Crystal & Symmetry & Case & Functional & Remark & Result \\
\hline
carbon & Fd-3m, cubic & N_{C}-Sn_{C} associate, charge +1, atom: Sn with 6 C at 1.87 to 2.57 Å and 1 N at 1.91 Å, part of the defect & r²SCAN ΔSCF & such values missed their lab check, which had only other elements; one k-point can split like atoms by about 0.3 eV & Sn 3d XPS chemical shift vs. Sn on the C site (q = 0) 1.59 eV; initial-state term of ΔEB(Sn 3d) (reference: Sn on the C site, defect charge 0) 1.48 eV; final-state contribution to the Sn 3d core-level shift relative to Sn on the C site in charge state 0 0.11 eV \\
zinc-blende InP & F-43m & Cd on In's site next to Sn on In's site, charge 0, atom: Sn with 4 P at 2.50 to 2.53 Å, part of the defect & HSE06 ΔSCF on r²SCAN geometries & such values missed their lab check, which had only other elements; one k-point can split like atoms by about 0.3 eV & Sn 3d XPS chemical shift vs. Sn on the In site (q = +1) -0.30 eV \\
diamond-cubic germanium & - & Sn_{Ge}-Li_{i} associate, at the measured lattice, charge +1, atom: Sn with 4 Ge at 2.57 to 2.63 Å and 1 Li at 2.89 Å, part of the defect & PBEsol ΔSCF on r²SCAN geometries & such values missed their lab check, which had only other elements; one k-point can split like atoms by about 0.3 eV & Sn 3d XPS chemical shift vs. Sn on the Ge site (q = 0) 0.27 eV \\
zinc-blende gallium monoarsenide & F-43m, cubic & As_{Ga}-Sn_{Ga} associate, charge +1, atom: Sn with 4 As at 2.57 to 2.61 Å, part of the defect & HSE06 ΔSCF on r²SCAN geometries & such values missed their lab check, which had only other elements; one k-point can split like atoms by about 0.3 eV & Sn 3d XPS chemical shift vs. Sn on the Ga site (q = +1) -0.21 eV \\
baddeleyite-type hafnium(IV) oxide & - & N_{O}-Sn_{Hf} associate, charge +1, on the O site with 3 Hf at 2.04 to 2.14 Å, atom: Sn with 6 O at 2.05 to 2.53 Å and 1 N at 2.11 Å, part of the defect & PBEsol ΔSCF on r²SCAN geometries & such values missed their lab check, which had only other elements & Sn 3d XPS chemical shift vs. Sn on the Hf site (q = 0) -0.11 eV \\
CuAu-I ordered InGaAs2 & - & C_{As}-Sn_{In} associate, In and Ga in alternate (001) planes (the real alloy is mostly random), charge 0, atom: Sn with 1 C at 2.21 Å and 3 As at 2.65 to 2.67 Å, part of the defect & HSE06 ΔSCF on r²SCAN geometries & such values missed their lab check, which had only other elements; one k-point can split like atoms by about 0.3 eV & Sn 3d XPS chemical shift vs. Sn on the In site (q = +1) -0.26 eV \\